DFT results

ScNbSi [P4/nmm], (100)-oriented surface, 3.8 Å thick film; optB86b-vdW; density of electronic states g(E) within roughly 0.2 eV on either side of the Fermi level: 1.112 states/eV per atom
ordered PdIn₀.₅Al₀.₅, (110) film, ≈9 Å thick, Al → Zn substitution at the outermost Al sites; r²SCAN (remark: doubtful); density of electronic states g(E) within roughly 0.2 eV on either side of the Fermi level: 0.382 states/eV per atom
HfZrVS₆ [R3], sheet, number of layers: 2; rMS-RPBEl; density of electronic states g(E) within roughly 0.2 eV on either side of the Fermi level: 0.345 states/eV per atom; electron spin polarization in an energy window around EF: 99.00 %; largest atomic spin magnetic moment: 1.180 Bohr magnetons
Hf6Sb2As [P-62m], (10-10) surface, 6.5 Å film; PBEsol; density of electronic states g(E) within roughly 0.2 eV on either side of the Fermi level: 0.934 states/eV per atom
La2RhPtP2 [P-6m2], (11-20) surface, 4.1 Å film; HSE06; density of electronic states g(E) within roughly 0.2 eV on either side of the Fermi level: 0.439 states/eV per atom
BaSr2Zn [P4mm], (110) surface, 11.4 Å film; SCAN+rVV10 (remark: doubtful); density of electronic states g(E) within roughly 0.2 eV on either side of the Fermi level: 1.260 states/eV per atom
MoNi2, (001) film, about 11 Å thick, with Co for the outermost Ni; r²SCAN; density of electronic states g(E) within roughly 0.2 eV on either side of the Fermi level: 0.774 states/eV per atom; electron spin polarization in an energy window around EF: -2.85 %; largest atomic spin magnetic moment: 1.691 Bohr magnetons
Ru₂CuAl₃, (010) film, parent-cubic {110} orientation, thickness of about 12 Å, with replacement of the outermost ruthenium by cobalt; HISS; density of electronic states g(E) within roughly 0.2 eV on either side of the Fermi level: 0.212 states/eV per atom; electron spin polarization in an energy window around EF: 35.94 %; largest atomic spin magnetic moment: 1.795 Bohr magnetons
CoPtNi₅ [R3m]; LDA; density of electronic states g(E) within roughly 0.2 eV on either side of the Fermi level: 1.511 states/eV per atom; electron spin polarization in an energy window around EF: -73.83 %; largest atomic spin magnetic moment: 1.613 Bohr magnetons
MgCrO₃ [R3̄]; r²SCAN; density of electronic states g(E) within roughly 0.2 eV on either side of the Fermi level: 0.459 states/eV per atom; electron spin polarization in an energy window around EF: 100 %; largest atomic spin magnetic moment: 1.886 Bohr magnetons
Ba₂Zn, (110) film, ≈12 Å thick, Ba → Hf substitution at the outermost Ba sites; LDA; density of electronic states g(E) within roughly 0.2 eV on either side of the Fermi level: 1.180 states/eV per atom
Fe₂Ni₇ [P3̄1m]; r²SCAN; density of electronic states g(E) within roughly 0.2 eV on either side of the Fermi level: 0.840 states/eV per atom; electron spin polarization in an energy window around EF: -65.38 %; largest atomic spin magnetic moment: 3.010 Bohr magnetons
Sc₂Al₃Ge₂, (100) film, approximately 10 Å thick, indexed in the ordered unit cell, with In on the outermost Al sites; HSE06; density of electronic states g(E) within roughly 0.2 eV on either side of the Fermi level: 0.354 states/eV per atom
HfNb₂Ga₂ [P4/mbm]; r²SCAN; density of electronic states g(E) within roughly 0.2 eV on either side of the Fermi level: 0.604 states/eV per atom
MgYPdAu [F4̄3m]; rMS-RPBEl; density of electronic states g(E) within roughly 0.2 eV on either side of the Fermi level: 0.561 states/eV per atom; mean magnitude of the group velocity on the Fermi surface: 7.150 10⁵ m/s
1T-TiTe2 [P-3m1]; rev-vdW-DF2; density of electronic states g(E) within roughly 0.2 eV on either side of the Fermi level: 0.501 states/eV per atom; mean magnitude of the group velocity on the Fermi surface: 4.143 10⁵ m/s
Mn₃Co₃Si₂ [R3m]; HSE03; density of electronic states g(E) within roughly 0.2 eV on either side of the Fermi level: 0.158 states/eV per atom; electron spin polarization in an energy window around EF: 77.57 %; largest atomic spin magnetic moment: 3.688 Bohr magnetons
Hf₂TiVN₄ [R3̄m], (112̄0)-oriented surface, 6.2 Å thick film; r²SCAN; density of electronic states g(E) within roughly 0.2 eV on either side of the Fermi level: 0.598 states/eV per atom
MgIn8, (001) film, about 10 Å thick; GAM (remark: doubtful); density of electronic states g(E) within roughly 0.2 eV on either side of the Fermi level: 0.425 states/eV per atom
Hf₂Co₂Zn, (010) film, approximately 10 Å thick, indexed in the ordered unit cell, with Fe on the outermost Co sites; r²SCAN; density of electronic states g(E) within roughly 0.2 eV on either side of the Fermi level: 0.669 states/eV per atom; electron spin polarization in an energy window around EF: 18.07 %; largest atomic spin magnetic moment: 2.871 Bohr magnetons
La₃CSb [P6₃/mmc], (101̄0)-oriented surface, 6.0 Å thick film; PBEsol; density of electronic states g(E) within roughly 0.2 eV on either side of the Fermi level: 1.215 states/eV per atom
Au₂Zn₂In [P4/mbm]; r2SCAN+SOC; density of electronic states g(E) within roughly 0.2 eV on either side of the Fermi level: 0.275 states/eV per atom
MnHgTe₂ [R3̄m], (112̄0)-oriented surface, 7.6 Å thick film; LDA; density of electronic states g(E) within roughly 0.2 eV on either side of the Fermi level: 0.500 states/eV per atom; electron spin polarization in an energy window around EF: 2.66 %; largest atomic spin magnetic moment: 3.924 Bohr magnetons
VB3 [C2/m], (001) surface, 5.5 Å film; HSE06; density of electronic states g(E) within roughly 0.2 eV on either side of the Fermi level: 0.132 states/eV per atom
MgGa₂ [I4/mmm], (110)-oriented surface, 8.6 Å thick film; PBEsol+D3(BJ); density of electronic states g(E) within roughly 0.2 eV on either side of the Fermi level: 0.395 states/eV per atom
Ni₂CuIn₂ [P3̄m1], (101̄0)-oriented surface, 10.7 Å thick film; LDA; density of electronic states g(E) within roughly 0.2 eV on either side of the Fermi level: 0.560 states/eV per atom
Mn [Cmcm], (001) surface, 13.1 Å film; PBEsol (remark: doubtful); density of electronic states g(E) within roughly 0.2 eV on either side of the Fermi level: 1.379 states/eV per atom
Rh6CoPt2, (100) film, about 11 Å thick (on the ordered crystal's own axes), with Cu for the outermost Rh; r²SCAN; density of electronic states g(E) within roughly 0.2 eV on either side of the Fermi level: 1.244 states/eV per atom; electron spin polarization in an energy window around EF: -4.22 %; largest atomic spin magnetic moment: 2.283 Bohr magnetons
ordered Ta₀.₅Nb₀.₅C [P4/nmm], (100)-oriented surface, 7.9 Å thick film; PBEsol; density of electronic states g(E) within roughly 0.2 eV on either side of the Fermi level: 0.468 states/eV per atom
FePt2, (10-10) film, about 13 Å thick; LDA; density of electronic states g(E) within roughly 0.2 eV on either side of the Fermi level: 0.863 states/eV per atom; electron spin polarization in an energy window around EF: -43.94 %; largest atomic spin magnetic moment: 3.161 Bohr magnetons
La₂Cu₂O₅ [C2/m]; r²SCAN; density of electronic states g(E) within roughly 0.2 eV on either side of the Fermi level: 0.260 states/eV per atom
nickel diantimonide (NiSb₂) [Pa3̄], (001)-oriented surface, 12.4 Å thick film; r2SCAN+rVV10; density of electronic states g(E) within roughly 0.2 eV on either side of the Fermi level: 0.363 states/eV per atom